Q: What does DFT (r2SCAN) give for SrRu<sub>3</sub>Sn<sub>6</sub> intermetallic [#63]?
A: The theoretical energy gap is 0.0 eV.

Task: estimate the hybrid DFT (HSE06) result for the lithium americium oxide Li<sub>5</sub>AmO<sub>6</sub> [#12].
Answer: theoretical energy gap 1.9 eV

Task: estimate the r2SCAN+rVV10 result for the cesium sodium cadmium chloride CsNa<sub>2</sub>Cd<sub>2</sub>Cl<sub>7</sub> [#139].
Answer: theoretical energy gap 3.1 eV

Q: What does DFT (r2SCAN) give for Sc<sub>3</sub>Ag<sub>2</sub>Ga<sub>3</sub> intermetallic [#63]?
A: The theoretical energy gap is 0.0 eV.

Q: What does hybrid DFT (HSE06) give for KOH [#14]?
A: The theoretical energy gap is 5.6 eV.

Task: estimate the hybrid DFT (HSE06) result for the magnesium cadmium zinc sulfide Mg<sub>2</sub>CdZn<sub>2</sub>S<sub>5</sub> [#119].
Answer: theoretical energy gap 3.4 eV

Task: estimate the hybrid DFT (HSE06) result for epsilon-Ti2N [P42/mnm].
Answer: theoretical energy gap 0.0 eV

Q: What does hybrid DFT (HSE06) give for C<sub>3</sub>H<sub>10</sub>Br<sub>3</sub>HgN [#14]?
A: The theoretical energy gap is 3.8 eV.

Q: What does r2SCAN+rVV10 give for the yttrium scandium zirconium antimonide Y<sub>2</sub>ScZrSb<sub>4</sub> [#10]?
A: The theoretical energy gap is 0.0 eV.

Task: estimate the DFT (r2SCAN) result for the titanium vanadium antimonide Ti<sub>8</sub>VSb<sub>2</sub> [#71].
Answer: theoretical energy gap 0.0 eV

Q: What does hybrid DFT (HSE06) give for BaFeTeO<sub>6</sub> [#149]?
A: The theoretical energy gap is 1.5 eV.

Q: What does hybrid DFT (HSE06) give for C<sub>8</sub>H<sub>5</sub>F<sub>2</sub>N<sub>3</sub>S [#14]?
A: The theoretical energy gap is 3.6 eV.

Q: What does hybrid DFT (HSE06) give for SnGeSe<sub>2</sub> [#11]?
A: The theoretical energy gap is 1.0 eV.

Q: What does hybrid DFT (HSE06) give for the silver ruthenium fluoride AgRuF<sub>5</sub> [#15]?
A: The theoretical energy gap is 2.3 eV.

Q: What does hybrid DFT (HSE06) give for EuZnGeS<sub>4</sub> [#70]?
A: The theoretical energy gap is 0.7 eV.
In experiments on EuZnGeS4 (orthorhombic, Fdd2), the band gap is 2.26 eV (single crystal).

Task: estimate the hybrid DFT (HSE06) result for Na5NpO6 [C2/m].
Answer: theoretical energy gap 3.2 eV